Calculated properties

Rb2HgGeSe4 in #121 by PBEsol => effective mass of electrons 0.43 m0
MgCdCu4O6 in #25 by HSE06 (remark: doubtful: a missing or small moment may come from starting with too little spin, or none) => D(E) averaged from about 0.4 eV below to about 0.4 eV above E_F 0.220 states/eV per atom
LaTiAs in #129 by r²SCAN => volume per atom 23 Å3/atom
Sr3S2Se in #164 by r²SCAN => C13 32.36 GPa, C33 84.17 GPa, C44 40.69 GPa, Poisson's ratio (Hill) 0.226, longitudinal wave velocity of the polycrystalline aggregate 4.901 km s⁻¹, shear sound speed (polycrystalline) 2.916 km s⁻¹
CaZr2TeO8 in #65 by r2SCAN+rVV10 => volume per atom 13 Å3/atom
half-Heusler ZrCoAs by LDA => direction-averaged hole mass m_h (harmonic mean) 1.178 m0, Hill shear modulus 94.58 GPa, modulus of elasticity (Hill average) 241.2 GPa, C11 319.4 GPa, C12 108.8 GPa
Ga2AlP3 in #156 by PBEsol (remark: without LO-TO splitting) => highest phonon wavenumber at q = 0 (without LO–TO splitting) 459 cm-1
BeMgCd2Se4 in #111 by PBEsol => heat of formation -0.8 eV atom⁻¹
HfNb2WP4 in #25 by OFR2 => volume per atom 16 Å3/atom
Nb2TiSnS8 in P-1, +1.5% uniaxial strain along [001] by HSE06+D3(BJ) => calculated energy gap 0.0 eV
Na2LiInCl6 in #146 by r²SCAN => density 2.510 g/cc, average nearest-neighbor distance 2.564 Å, a 6.606 Å, length of lattice vector c 19.98 Å, average nearest-neighbor distance around Cl (CN = 4) 2.687 Å
InAl2P2Sb in #156 by PBEsol => C33 127.3 GPa, C44 22.74 GPa, Poisson's ratio (Hill) 0.319, Vickers hardness (empirical model) 3.885 GPa, longitudinal wave velocity of the polycrystalline aggregate 4.925 km s⁻¹, shear sound speed (polycrystalline) 2.541 km s⁻¹
KAsS2 in #164 by r²SCAN => calculated min. direct gap 1.907 eV
LiYRhSb in #216 by PET-MAD-S 1.6 (machine-learned potential) => wavenumber of the lowest-lying optical phonon at the Brillouin zone centre (negative if imaginary) 99.48 cm-1
rubidium hydrosulfide in #11, -1.5% biaxial strain in the (010) plane by r²SCAN => wavenumber of the lowest-lying optical phonon at the Brillouin zone centre (negative if imaginary) 35.35 cm-1, average ε_∞ 2.672, n_avg (long-wavelength limit, mean over directions) 1.635
NbTi2Mo3 in Amm2 by PBEsol => D(E) averaged from about 0.2 eV below to about 0.2 eV above E_F 1.234 states/eV per atom, Hill shear modulus 44.63 GPa, modulus of elasticity (Hill average) 124.3 GPa, direction-averaged ω_p 6.269 eV, orientation-averaged ρλ product 6.036 10⁻¹⁶ Ω m², Poisson's ratio (Hill) 0.393
K2NiF4-type Ba2ZrO4, +2% uniaxial strain along [100] by PET-MAD-S 1.6 (machine-learned potential) => strain energy 3.828 meV atom⁻¹, axial stress under uniaxial loading (tensile positive) 3.570 GPa
chalcopyrite silver aluminum sulfide in #122 by mBEEF => heat of formation -0.9 eV atom⁻¹
α-tin monosulfide, +2% uniaxial strain along [001], other dimensions held by PET-OMat-S (machine-learned potential) => strain energy 0.619 meV atom⁻¹, axial stress under uniaxial loading (tensile positive) 0.405 GPa
InGaN2 in P-4m2, -2% biaxial strain in the (100) plane by PBEsol => strain energy 10.69 meV atom⁻¹, average of the two in-plane principal stresses (tension taken as positive) -6.399 GPa
TlMgInCl6 in #149 by PET-OMat-S (machine-learned potential) => heat of formation -1.6 eV atom⁻¹
BaSrLa4Zn2O10 in I422 by HSE06 => calculated energy gap 4.7 eV
YPd2As2 in #164, on the lattice of YCu2As2 by AM05 => calculated energy gap 0.0 eV
Ti3NbPdPt in #139 by HSE06 => D(E) averaged from about 0.4 eV below to about 0.4 eV above E_F 0.800 states/eV per atom, Γ-point frequency of the computational cell's topmost phonon branch 294.3 cm-1